AlTi5 (space group P-62m, hexagonal); DFT (r2SCAN) (remark: metallic, and in good metals electrons carry most of the heat); K/G: 1.78; longitudinal sound velocity vL: 6.94 km s⁻¹; speed of sound (transverse waves): 3.94 km s⁻¹; average acoustic velocity: 4.38 km s⁻¹; Debye temperature (ΘD): 508 K; κ_min: 1.3 W/(m K)